We ran HSE on a Si monovacancy (V(Si)) in β-silicon nitride (charge -1, spin 1/2, about C1 symmetry, nucleus: N with 3 Si at 1.73 to 1.75 Å, 2.85 Å from the atom with the most spin) and found that its isotropic ¹⁴N hfcc is 2.79 MHz, its dipolar hyperfine coupling T of ¹⁴N (A∥ = A_iso + 2T) is 1.27 MHz, its ¹⁴N quadrupole coupling constant e²qQ/h is -1.98 MHz, its ηQ is 0.07, its Voronoi atomic spin population ρ is 0.020 electrons and its integrated s spin density inside the atomic PAW sphere is 0.001 electrons.
We ran DD-PBE0 on HSE06 geometries on O on N's site next to a vacancy of Al in wurtzite AlN (P63mc) (charge 0, spin 1, about Cs symmetry, nucleus: N with 3 Al at 1.82 to 1.83 Å, 3.36 Å from the atom with the most spin) and found that its isotropic ¹⁴N hfcc is 10.0 MHz, its dipolar hyperfine coupling T of ¹⁴N (A∥ = A_iso + 2T) is 5.86 MHz, its ¹⁴N quadrupole coupling constant e²qQ/h is 1.43 MHz and its Voronoi atomic spin population ρ is 0.243 electrons.
We ran DD-PBE0 on HSE06 geometries on a N monovacancy (V(N)) in wurtzite gallium nitride (P63mc) (charge +2, spin 1/2, about C3v symmetry, nucleus: N with 4 Ga at 1.90 to 1.97 Å, 1.9 Å from the atom with the most spin, mean of 3 alike) (remark: this charge is never the stable one) and found that its isotropic ¹⁴N hfcc is 4.47 MHz, its dipolar hyperfine coupling T of ¹⁴N (A∥ = A_iso + 2T) is 1.44 MHz, its ¹⁴N quadrupole coupling constant e²qQ/h is 0.67 MHz and its Voronoi atomic spin population ρ is 0.027 electrons.
We ran DD-PBE0 on HSE06 geometries on the vacancy-vacancy pair (V(N)–V(Si)) in disilicon dinitride oxide (Cmc21) (charge 0, spin 1/2, about C1 symmetry, nucleus: N with 2 Si at 1.71 to 1.72 Å, with the most spin) and found that its isotropic ¹⁴N hfcc is 25.8 MHz, its dipolar hyperfine coupling T of ¹⁴N (A∥ = A_iso + 2T) is 39.7 MHz, its ¹⁴N quadrupole coupling constant e²qQ/h is 5.50 MHz and its Voronoi atomic spin population ρ is 0.870 electrons.
When the Cu-N pair (Cu(Zn)–N(O)) in wurtzite zinc oxide (charge 0, spin 1, about C1 symmetry, nucleus: N with 1 Cu at 1.82 Å and 3 Zn at 1.96 to 2.06 Å, part of the defect, 1.82 Å from the atom with the most spin) is calculated with HSE, the isotropic ¹⁴N hfcc is 19.7 MHz, the dipolar hyperfine coupling T of ¹⁴N (A∥ = A_iso + 2T) is 10.6 MHz, the ¹⁴N quadrupole coupling constant e²qQ/h is 4.02 MHz, the ηQ is 0.61, the Voronoi atomic spin population ρ is 0.778 electrons and the integrated s spin density inside the atomic PAW sphere is 0.023 electrons.
We ran DD-PBE0 on HSE06 geometries on a substitutional N impurity at the O site (N(O)) in ferroelectric orthorhombic hafnium oxide (charge +2, spin 1/2, on the O site with 3 Hf at a mean 2.10 Å, about C1 symmetry, nucleus: N with 1 O at 1.39 Å and 2 Hf at 2.10 to 2.20 Å, part of the defect and with the most spin) (remark: the electron may be partly the host's own) and found that its isotropic ¹⁴N hfcc is 27.6 MHz, its dipolar hyperfine coupling T of ¹⁴N (A∥ = A_iso + 2T) is 39.1 MHz, its ¹⁴N quadrupole coupling constant e²qQ/h is -7.09 MHz and its Voronoi atomic spin population ρ is 0.753 electrons.
We ran PBEsol on HSE06 geometries on O on N's site in h-BN (P63/mmc) (at the measured lattice, charge 0, spin 1/2, about Cs symmetry, nucleus: N with 3 B at 1.43 to 1.46 Å, 2.91 Å from the atom with the most spin, mean of 2 alike) and found that its isotropic ¹⁴N hfcc is 1.12 MHz, its dipolar hyperfine coupling T of ¹⁴N (A∥ = A_iso + 2T) is 0.12 MHz, its ¹⁴N quadrupole coupling constant e²qQ/h is 0.22 MHz and its Voronoi atomic spin population ρ is 0.004 electrons.